Calculated properties

Q: What does r2SCAN+rVV10 give for tetragonal Tl$_2$HgTiTe$_4$ (I-42m, tetragonal)?
A: The mass per unit volume is 7.64 g/cc, the decomposition energy (negative if stable) is 31 meV atom⁻¹ and the cohesive energy is 3.00 eV per atom.

Q: What does DFT-r2SCAN give for tetragonal RhZnGa$_2$ (P4$_2$nm, tetragonal) (ISPIN = 1)?
A: The mass per unit volume is 7.33 g/cc, the cohesive energy is 3.55 eV per atom and the D(E$_F$) is 0.101 per eV per atom.

Task: estimate the DFT-PBE result for B2 NbRu.
Answer: mass per unit volume 10.08 g/cc, cohesive energy 7.04 eV per atom and D(E$_F$) 1.73 per eV per atom

Q: What does DFT-PBE give for CsTa3O6(SeO3)2 (P-3m1, No. 164)?
A: The mass per unit volume is 5.72 g/cc, the decomposition energy (negative if stable) is -75 meV atom⁻¹ and the cohesive energy is 5.92 eV per atom.

Task: estimate the DFT-PBE result for tetragonal Hf$_5$WOs$_4$ (P4/mmm, tetragonal).
Answer: mass per unit volume 17.36 g/cc, decomposition energy (negative if stable) 57 meV atom⁻¹, cohesive energy 7.90 eV per atom and D(E$_F$) 0.38 per eV per atom

Q: What does DFT-r2SCAN give for orthorhombic LuFeSi (Pnma, orthorhombic)?
A: The mass per unit volume is 8.51 g/cc, the decomposition energy (negative if stable) is 28 meV atom⁻¹, the cohesive energy is 5.10 eV per atom and the D(E$_F$) is 0.63 per eV per atom.

Q: What does r2SCAN+U give for orthorhombic CoCrO(PO$_4$) (Pnma, orthorhombic)?
A: The mass per unit volume is 4.30 g/cc and the decomposition energy (negative if stable) is 7 meV atom⁻¹.

Task: estimate the DFT-PBE result for rhombohedral Ba$_3$Ho$_4$O$_9$ (R32, rhombohedral).
Answer: mass per unit volume 7.36 g/cc and decomposition energy (negative if stable) 11 meV atom⁻¹

Q: What does DFT-r2SCAN give for orthorhombic V$_3$CP (Cmcm, orthorhombic)?
A: The mass per unit volume is 5.81 g/cc, the decomposition energy (negative if stable) is 11 meV atom⁻¹, the cohesive energy is 5.80 eV per atom and the D(E$_F$) is 0.69 per eV per atom.

Task: estimate the r2SCAN+U result for monoclinic Ag$_3$VF$_6$ (C2/m, monoclinic).
Answer: mass per unit volume 5.47 g/cc and decomposition energy (negative if stable) 85 meV atom⁻¹

Q: What does r2SCAN+rVV10 give for cubic LiIn$_3$I$_6$ (Fm-3m, cubic)?
A: The mass per unit volume is 4.92 g/cc, the decomposition energy (negative if stable) is 116 meV atom⁻¹ and the cohesive energy is 2.44 eV per atom.

Task: estimate the r2SCAN+rVV10 result for hexagonal PaO$_2$Cl (P6$_3$/mmc, hexagonal).
Answer: mass per unit volume 7.35 g/cc and cohesive energy 6.83 eV per atom

Q: What does DFT-PBE give for MgAlGe (P4/nmm)?
A: The mass per unit volume is 3.55 g/cc, the decomposition energy (negative if stable) is 78 meV atom⁻¹, the cohesive energy is 2.95 eV per atom and the D(E$_F$) is 0.37 per eV per atom.

Q: What does r2SCAN+rVV10 give for trigonal Ag$_2$PdBr$_6$ (P-31m, trigonal)?
A: The mass per unit volume is 5.87 g/cc, the decomposition energy (negative if stable) is 19 meV atom⁻¹ and the cohesive energy is 2.54 eV per atom.

Q: What does r2SCAN+rVV10 give for trigonal LaMgAuSb$_2$ (P3m1, trigonal)?
A: The mass per unit volume is 7.26 g/cc, the decomposition energy (negative if stable) is 81 meV atom⁻¹ and the cohesive energy is 3.90 eV per atom.

Task: estimate the DFT-r2SCAN result for rhombohedral calcium fluorosilicate (R-3, no. 148) (spin-unpolarized).
Answer: mass per unit volume 2.80 g/cc and cohesive energy 5.27 eV per atom
Experiment gives CaSiF6 (phase not stated) a density of 2.66 g/cm³ (291 K).

Task: estimate the DFT-r2SCAN result for tetragonal Y$_5$Mg$_3$H$_8$ (P4/mmm, tetragonal).
Answer: mass per unit volume 3.58 g/cc, decomposition energy (negative if stable) 14 meV atom⁻¹, cohesive energy 3.39 eV per atom and D(E$_F$) 0.32 per eV per atom

Q: What does DFT-PBE give for half-Heusler YPtBi?
A: The mass per unit volume is 10.66 g/cc, the decomposition energy (negative if stable) is -160 meV atom⁻¹, the cohesive energy is 5.13 eV per atom and the D(E$_F$) is 0.03 per eV per atom.

Task: estimate the DFT-r2SCAN result for rhombohedral LiYS$_2$ (R-3m, rhombohedral).
Answer: mass per unit volume 3.25 g/cc, decomposition energy (negative if stable) -51 meV atom⁻¹ and cohesive energy 5.02 eV per atom

Task: estimate the r2SCAN+rVV10 result for monoclinic Tl$_2$Hg$_3$S$_4$ (C2/c, monoclinic).
Answer: mass per unit volume 8.26 g/cc, decomposition energy (negative if stable) -10 meV atom⁻¹ and cohesive energy 2.45 eV per atom

Task: estimate the r2SCAN+U result for monoclinic Sr$_3$Cr$_2$O$_8$ (C2, monoclinic).
Answer: mass per unit volume 4.57 g/cc and decomposition energy (negative if stable) -23 meV atom⁻¹

Task: estimate the DFT-r2SCAN result for orthorhombic CuMn$_3$Ge$_4$O$_{12}$ (Immm, orthorhombic).
Answer: mass per unit volume 6.14 g/cc, decomposition energy (negative if stable) 193 meV atom⁻¹ and cohesive energy 4.79 eV per atom

Task: estimate the r2SCAN+rVV10 result for tetragonal Tl$_2$CdSnTe$_4$ (I-42m, tetragonal).
Answer: mass per unit volume 7.27 g/cc

Q: What does DFT-PBE give for orthorhombic YTa$_4$B$_4$ (Immm, orthorhombic)?
A: The mass per unit volume is 11.87 g/cc, the decomposition energy (negative if stable) is 169 meV atom⁻¹, the cohesive energy is 7.42 eV per atom and the D(E$_F$) is 0.62 per eV per atom.

Task: estimate the DFT-r2SCAN result for orthorhombic CsCu$_2$H$_3$ (Cmcm, orthorhombic).
Answer: mass per unit volume 4.20 g/cc, decomposition energy (negative if stable) 33 meV atom⁻¹ and cohesive energy 2.68 eV per atom

Q: What does r2SCAN+U give for Na2NiTiO4 (Pmma)?
A: The mass per unit volume is 4.28 g/cc and the decomposition energy (negative if stable) is 15 meV atom⁻¹.
When Na2NiTiO4 (NaFeO2 type, R-3m) is measured, the density is 4.29 g/cm³ (X-ray density).

Q: What does r2SCAN+U give for monoclinic Mg$_2$VO$_3$ (C2/m, monoclinic)?
A: The mass per unit volume is 4.27 g/cc and the decomposition energy (negative if stable) is 3 meV atom⁻¹.

Task: estimate the r2SCAN+U result for CsAgTiF7 (Cmcm).
Answer: mass per unit volume 4.05 g/cc and decomposition energy (negative if stable) 57 meV atom⁻¹

Task: estimate the DFT-r2SCAN result for monoclinic Sr$_2$Ge$_2$F (C2/m, monoclinic).
Answer: mass per unit volume 4.60 g/cc, cohesive energy 4.15 eV per atom and D(E$_F$) 0.151 per eV per atom

Task: estimate the DFT-r2SCAN result for Li2InAlS4 (I-4).
Answer: mass per unit volume 2.77 g/cc, decomposition energy (negative if stable) 1 meV atom⁻¹ and cohesive energy 3.92 eV per atom

Q: What does r2SCAN+rVV10 give for trigonal BiPoF (P-3m1, trigonal)?
A: The mass per unit volume is 9.09 g/cc, the decomposition energy (negative if stable) is 133 meV atom⁻¹ and the cohesive energy is 3.10 eV per atom.

Q: What does DFT-r2SCAN give for monoclinic RbAlTe$_2$O$_8$ (C2/m, monoclinic)?
A: The mass per unit volume is 4.25 g/cc, the decomposition energy (negative if stable) is 151 meV atom⁻¹ and the cohesive energy is 4.16 eV per atom.